First-principles data

Crystal	Symmetry	System	Theory	Remark	Result
Al1 As2 B7 P6	P3m1	neutral B_P center (site 1 of 6), cell size N_atoms = 48	DFT-HSE06	-	density of states N(E) averaged over approximately EF ± 0.4 eV 0.046 states/eV per atom
Ge2 Ru3 Sc3 Si1	P-62m	neutral H_i center, cell size N_atoms = 27	DFT-HSE06	-	density of states N(E) averaged over approximately EF ± 0.4 eV 0.215 states/eV per atom
Zr2Ti3C5	R-3m	-	r²SCAN+D3(BJ)-ATM	-	density of states N(E) averaged over approximately EF ± 0.4 eV 0.143 states/eV per atom
Ba1 Ga1 Mg1	P4/nmm	Cd_Ga center, 1 of 8 replaced	optPBE-vdW	-	density of states N(E) averaged over approximately EF ± 0.4 eV 0.764 states/eV per atom
L12 CrPt3	Pm-3m	Ru substituting for Pt, 1 in 24	DFT-r2SCAN	doubtful	density of states N(E) averaged over approximately EF ± 0.4 eV 1.038 states/eV per atom; spin polarization near the Fermi level 45.80 %; total magnetization of the cell 21.88 μ_B; maximum atom-resolved spin moment 3.188 μ_B
Al1 Cu2 Ti1	P2/m	-	DFT-r2SCAN	-	density of states N(E) averaged over approximately EF ± 0.4 eV 0.787 states/eV per atom
Hf3PtCu2Zn3	P31m	-	optB88-vdW	-	density of states N(E) averaged over approximately EF ± 0.4 eV 0.727 states/eV per atom
Al1 Ca2 Cu3 Ge4	P-4m2	neutral N_i center, cell size N_atoms = 30	r²SCAN+D3(BJ)+SOC	-	density of states N(E) averaged over approximately EF ± 0.4 eV 0.262 states/eV per atom
Sn1 Ta3	Pm-3n	Mo_Sn center, 1 of 8 replaced	DFT-HSE06	-	density of states N(E) averaged over approximately EF ± 0.4 eV 0.725 states/eV per atom
Fe2PtPdSi2	P4mm	Cr substituting for Fe, 1 in 8	AM05	-	density of states N(E) averaged over approximately EF ± 0.4 eV 0.736 states/eV per atom; spin polarization near the Fermi level -48.51 %; total magnetization of the cell 15.44 μ_B; maximum atom-resolved spin moment 2.115 μ_B
Ir1 Nb1 Zn1	P-62m	Mg_Zn center, 1 of 9 replaced	HSE12s	-	density of states N(E) averaged over approximately EF ± 0.4 eV 0.607 states/eV per atom
Ba2 Cu1 O4 Zn1	P4/mmm	Sb_Cu center, 1 of 4 replaced	DFT-HSE06	-	density of states N(E) averaged over approximately EF ± 0.4 eV 0.215 states/eV per atom